{"formula": "tetragonal Zr2Si", "sg": "#140", "case": "Si-rich by 0.2 at.%", "xc": "RPBE + transition-state theory with r²SCAN vibrations", "remark": "the same calculation in r2SCAN missed its lab check on diffusion in compounds; a lower path may exist", "Arrhenius activation energy at 300 °C of the net-transport (not tracer) diffusivity of Zr (along c) [eV]": 3.61, "log10 of the net-transport (not tracer) diffusivity of Zr in cm²/s at 100 °C (along c)": -52.8, "log10 of the net-transport (not tracer) diffusivity of Zr in cm²/s at 300 °C (along c)": -35.7, "log10 of the net-transport (not tracer) diffusivity of Zr in cm²/s at 400 °C (along c)": -31.0}
{"formula": "orthorhombic ZrAl", "sg": "#63", "case": "exactly stoichiometric", "xc": "r²SCAN + transition-state theory with r²SCAN vibrations", "remark": "this method missed its lab check on diffusion in compounds; a lower path may exist", "Arrhenius activation energy at 300 °C of the net-transport (not tracer) diffusivity of Zr (along b) [eV]": 4.90, "log10 of the net-transport (not tracer) diffusivity of Zr in cm²/s at 100 °C (along b)": -66.3, "log10 of the net-transport (not tracer) diffusivity of Zr in cm²/s at 300 °C (along b)": -43.2, "log10 of the net-transport (not tracer) diffusivity of Zr in cm²/s at 400 °C (along b)": -36.8, "prefactor of the net-transport (not tracer) diffusivity of Zr (along b) [cm²/s]": 0.8, "activation volume of the net-transport (not tracer) diffusivity of Zr (along b) [atomic volumes]": 0.13}